DFT results

orthorhombic Ba2CuS3 (Immm, No. 71) / SevenNet-l3i5 (machine-learned potential) / formation energy: -1.42 eV/atom
monoclinic Nb2Mo4IrAl (Pm, No. 6) / SOGGA11 / formation energy: -0.26 eV/atom
rhombohedral CaMg3Ge8 (R-3m, No. 166) / HSE06 / formation energy: -0.14 eV/atom
triclinic Ta3NbSb4O4 (P1, No. 1) / PBEsol / formation energy: -1.13 eV/atom